formula, case, theory, remark, result
H-terminated Si(110) (one H per top-layer Si atom), "reaction Si-H* + Ge2H6 → Si-GeH2(GeH3)* + H2, 1.25 nm² cell", r2SCAN+rVV10, -, H-H separation at the saddle point (bond formed in the reaction) 1.08 angstrom; dTS(Ge–Si) of the bond formed in the reaction 2.86 angstrom; dTS(Si–H) of the bond cleaved in the reaction 1.70 angstrom; dTS(Ge–H) of the bond cleaved in the reaction 1.88 angstrom; lower limit of the transition-state imaginary frequency 1379 1/cm
bare Cu(111), "reaction [C6H6N]* + Ir(MeCp)(chd) → MeCp* + [C6H6N]Ir(chd) (Ir(MeCp)(chd) = (1,3-cyclohexadiene)(methylcyclopentadienyl)iridium) at a full inhibitor layer of aniline (bound by aniline → C6H6N* + ½ H2; 5.4 per nm²), less one molecule per cell,, 1.48 nm² cell", optB88-vdW//r2SCAN+rVV10, "not checked against measurements; an inhibitor lifts off the surface, over an unknown barrier; from a constrained structure, not a true saddle; includes a rearrangement of the surface; the products lie above the transition state; the top may be a constrained point on the way into the layer", TS energy relative to separated reactants 1.35 eV
amorphous Al2O3 with 7.2 OH per nm², "reaction O-H* + SiPh(OMe)3 → O-SiPh(OMe)2* + MeOH (SiPh(OMe)3 = trimethoxy(phenyl)silane), 2.22 nm² cell, gas at 10 Pa", transition-state theory on rev-vdW-DF2//r2SCAN+rVV10, "this method missed its lab check on sticking probabilities; a higher saddle may lie on the way; an unconfirmed saddle; from a constrained structure, not a true saddle; one patch of a glass that a learned potential made; the saddle may be that of another motion; the slab has a lower form", "Arrhenius activation energy at 250 °C, relative to the adsorbed state 1.12 eV; log10 of the first-order rate constant for reaction of the adsorbed species, in s⁻¹, at 250 °C 1.2; log kb (base 10, backward reaction, s⁻¹) at 250 °C 0.5; log10 of the probability of reaction per gas-surface collision at 250 °C -6.7"
Ru(0001) with 1 ML of H in fcc hollow sites, "reaction Hf(NMe2)4 → Hf(NMe2)3* + NMe2* (Hf(NMe2)4 = tetrakis(dimethylamido)hafnium), 1.01 nm² cell, gas at 10 Pa", transition-state theory on optB88-vdW//r2SCAN+rVV10, "r2SCAN+rVV10 missed its lab check on sticking probabilities; another reaction may be faster; from a constrained structure, not a true saddle; with estimated vibrations", "log10 of the first-order rate constant for reaction of the adsorbed species, in s⁻¹, at 250 °C 6.8"
amorphous WO3 with 4.1 OH/nm² (model of the native oxide on W), "reaction O-H* + Ru(EtCp)(dmpd) → O-Ru(dmpd)* + EtCpH (Ru(EtCp)(dmpd) = (2,4-dimethylpentadienyl)(ethylcyclopentadienyl)ruthenium), 1.46 nm² cell, gas at 10 Pa", transition-state theory on optB88-vdW//r2SCAN+rVV10, r2SCAN+rVV10 missed its lab check on sticking probabilities; one patch of a glass that a learned potential made, "lg(r_net / s⁻¹) per site, competing pathways excluded, T = 150 °C 3.4; lg(r_net / s⁻¹) per site, competing pathways excluded, T = 250 °C 2.8; lg(r_net / s⁻¹) per site, competing pathways excluded, T = 350 °C 2.1; lg(r_net / s⁻¹) per site, competing pathways excluded, T = 450 °C 1.6"
amorphous HfO2 surface with an OH density of 6.7 nm⁻², "reaction O-H* + InMe3 → O-InMe2* + CH4 (InMe3 = trimethylindium) at a full inhibitor layer of butanethiol (bound by BuSH + OH* → C4H9S* + H2O; 3.3 per nm²), 1.19 nm² cell", optB88-vdW//r2SCAN+rVV10, not checked against measurements; one patch of a glass that a learned potential made, "TS energy relative to separated reactants -0.29 eV; reaction barrier from the adsorbed state 0.69 eV; ΔETS, inhibited minus uninhibited surface, each at its best site 0.45 eV; E(adsorbed products) − E(separated reactants) -2.23 eV; overall energy change of reaction from isolated reactants to isolated products -2.03 eV"
dried amorphous SiO2 surface exposing strained Si sites (free OH density 1.4 nm⁻²), "reaction [C4H9S]* + Ru(EtCp)2 → EtCp* + [C4H9S]Ru(EtCp) (Ru(EtCp)2 = bis(ethylcyclopentadienyl)ruthenium) at a full inhibitor layer of butanethiol (bound by BuSH → C4H9S* + H*; 0.7 per nm²), 1.45 nm² cell, gas at 10 Pa", transition-state theory on optB88-vdW//r2SCAN+rVV10, "not checked against measurements; from a constrained structure, not a true saddle; one patch of a glass that a learned potential made; the slab has a lower form; with estimated vibrations", "lg(r_net / s⁻¹) per site, competing pathways excluded, T = 150 °C -25.8; lg(r_net / s⁻¹) per site, competing pathways excluded, T = 250 °C -21.5; lg(r_net / s⁻¹) per site, competing pathways excluded, T = 350 °C -18.6"
"θ-TaN(0001), with a full layer of NH in the places of the next N", "reaction N-H* + MoF6 → N-MoF5* + HF, 0.89 nm² cell, gas at 10 Pa", transition-state theory on rev-vdW-DF2//r2SCAN+rVV10, this method missed its lab check on sticking probabilities; includes a rearrangement of the surface; its electronic state is in doubt, "Arrhenius activation energy at 250 °C, relative to the adsorbed state 1.06 eV; log10 of the first-order rate constant for reaction of the adsorbed species, in s⁻¹, at 250 °C 1.3"
4H-SiC(0001) with each outermost Si atom capped by a single OH, "(1-ethyl-1,4-cyclohexadiene)(ethylbenzene)ruthenium adsorbed, 0.98 nm² cell", r2SCAN+rVV10, crowded by its periodic images; on the hexagonally stacked one of this polytype's two terraces, change in the cell's dipole moment on adsorption (positive if its positive end points outward) 0.00 e Å; ZPE correction to E_ads 0.02 eV; molar entropy of adsorption (harmonic) at 250 °C and 1 bar -195 J/(mol K)
clean TiN(100), "bis(acetylacetonato)dicarbonylruthenium adsorbed on a full inhibitor layer of butanethiol (bound by BuSH → C4H9S* + ½ H2; 5.6 per nm²), less one molecule per cell,, 1.78 nm² cell", rev-vdW-DF2//r2SCAN+rVV10, not checked against measurements; its electronic state is in doubt; the reference layer relaxed to a lower form, molecular ΔE_ads (negative for binding) -0.49 eV
"native cobalt oxide, modelled as wurtzite CoO(0001) with 5.7 bridging OH/nm²", "reaction O-H* + MoO2Cl2 → O-MoO2Cl* + HCl at a full inhibitor layer of aniline (bound by aniline + OH* → C6H6N* + H2O; 3.6 per nm²), less one molecule per cell,, 1.40 nm² cell, gas at 10 Pa", transition-state theory on rev-vdW-DF2//r2SCAN+rVV10, not checked against measurements; the reference layer relaxed to a lower form; this method nearly closes the oxide's gap; with estimated vibrations, "log10 of the first-order rate constant for reaction of the adsorbed species, in s⁻¹, at 400 °C 3.0"
"Si0.5Ge0.5(100), with OH on each dimer's Si and H on its Ge, on alternate sides of the row", "reaction MoOCl4 → MoOCl3* + Cl* (opening one of the surface's Si-Ge bonds), 1.22 nm² cell", r2SCAN+rVV10, this method missed its lab check on barriers; a lower path may exist; one random arrangement of the alloy; the saddle covers only part of the step; the saddle may be that of another motion, TS energy relative to separated reactants -0.53 eV